## fluorinated m-HfO2(-111) at a coverage of 18.3 F atoms nm⁻², surface Hf atom (bonded to 5 F and 3 O; 1.8 Å below the surface's top heavy atom; one of 3 alike)
r2SCAN on r2SCAN+rVV10 geometries results
remark: the surface is metastable, as it has a lower form
Bader charge on Hf in the ground state: 2.75 e
Bader charge on Hf in the core-hole state, including the charge of the hole: 2.96 e